DFT results

When the (11-20) surface of GaMn$_3$V$_2$ in P-3m1 is calculated with r2SCAN, the surface formation energy is 1.92 J m-2. When the (10-1) surface of P$_2$Se$_5$ in P2$_1$/c is calculated with r2SCAN+rVV10, the surface formation energy is 0.18 J m-2. We ran r2SCAN on the (001) surface of CdGeAsP in I212121 (remark: may be polar) and found that its surface formation energy is 0.78 J m-2. We ran r2SCAN on the (10-10) surface of ScSbO3 in R3m and found that its surface formation energy is 0.88 J m-2. We ran r2SCAN on Ag3Sb in Fm-3m and found that its majority-minus-minority spin polarisation of the current is 0.00 %, its minimum directional plasma frequency is 3.55 eV, its largest principal plasma frequency is 3.55 eV, its product of bulk resistivity and electron mean free path is 25.9 10⁻¹⁶ Ω m², its resistivity–mean free path product along the most favorable axis is 25.9 10⁻¹⁶ Ω m² and its resistivity–mean free path product along the least favorable axis is 25.9 10⁻¹⁶ Ω m². When SnCu$_2$Pt$_5$ in P4/mmm is calculated with r2SCAN, the mass density is 17.07 g/cm³, the E$_{hull}$ (compound itself excluded from the hull) is 48 meV/atom, the atomisation energy per atom is 5.15 eV atom⁻¹ and the DOS at E$_F$ is 0.86 per eV per atom. We ran HSE06 on GaZnAgS$_3$ in C222$_1$ and found that its theoretical electronic band gap is 2.44 eV. We ran r2SCAN on ZrHfSeS$_5$ in Pm and found that its mass density is 4.78 g/cm³, its E$_{hull}$ (compound itself excluded from the hull) is 18 meV/atom and its atomisation energy per atom is 5.04 eV atom⁻¹.